| Formula | System | Method | Remark | Initial-state ΔBE(O 1s) vs. the O mean in the defect-free film [eV] | Initial-state O 1s core-level binding energy shift relative to the same atom in the defect-free structure [eV] |
|---|---|---|---|---|---|
| reduced-density amorphous InGaZnO4 (ρ = 5.24 g cm⁻³) | O atom (bonded to 1 In and 3 Zn; 3.61 Å from the defect) at interstitial H (charge -1; as a hydroxyl; nearest metals Ga at 2.4 Å, Zn at 2.5 Å, Ga at 3.1 Å, Ga at 3.6 Å and Zn at 3.6 Å) | r²SCAN | not checked against measurements; a learned potential made the glass; it may ionize in a larger cell; metals trap two of the electrons, and in HSE06 such forms are almost never as stable as charge +1; includes a lasting rearrangement of the glass; without the cell's charged background, about 0.2 eV higher per unit of positive charge; with the core hole its sign may differ | 0.27 | 0.04 |